Calculated properties

r2SCAN+rVV10 and r2SCAN predicts that CdI2-type tin diselenide has a vibrational frequency with the highest IR intensity of 147 cm-1, an intensity of the strongest IR band of 734 km/mol, a total infrared absorption intensity of 787 km/mol and a frequency of the highest polar LO mode of 259 cm-1. r2SCAN+rVV10 and r2SCAN gives SrBi2O4 in C2/m a vibrational frequency with the highest IR intensity of 215 cm-1, an intensity of the strongest IR band of 1644 km/mol, a total infrared absorption intensity of 5554 km/mol and a frequency of the highest polar LO mode of 688 cm-1. r2SCAN+rVV10 and r2SCAN predicts that AlAuSe2 in Ibam has a vibrational frequency with the highest IR intensity of 335 cm-1, an intensity of the strongest IR band of 429 km/mol, a total infrared absorption intensity of 861 km/mol and a frequency of the highest polar LO mode of 382 cm-1. r2SCAN and PBEsol+U predicts that Zr2In2MnS6 in C2/m has a vibrational frequency with the highest IR intensity of 163 cm-1, an intensity of the strongest IR band of 2379 km/mol, a total infrared absorption intensity of 8276 km/mol and a frequency of the highest polar LO mode of 332 cm-1. r2SCAN and HSE06 predicts that α-copper pyroarsenate has a vibrational frequency with the highest IR intensity of 756 cm-1, an intensity of the strongest IR band of 1238 km/mol, a total infrared absorption intensity of 6574 km/mol and a frequency of the highest polar LO mode of 981 cm-1. r²SCAN predicts that La2SeF4 in R-3m has a vibrational frequency with the highest IR intensity of 177 cm-1, an intensity of the strongest IR band of 1084 km/mol, a total infrared absorption intensity of 2674 km/mol and a frequency of the highest polar LO mode of 426 cm-1. r²SCAN gives AuAsOS in P2_1 a vibrational frequency with the highest IR intensity of 663 cm-1, an intensity of the strongest IR band of 1313 km/mol, a total infrared absorption intensity of 2312 km/mol and a frequency of the highest polar LO mode of 818 cm-1. r2SCAN+rVV10 and r2SCAN predicts that AgK2Sb in Cmcm has a vibrational frequency with the highest IR intensity of 81 cm-1, an intensity of the strongest IR band of 80.6 km/mol, a total infrared absorption intensity of 330 km/mol and a frequency of the highest polar LO mode of 203 cm-1.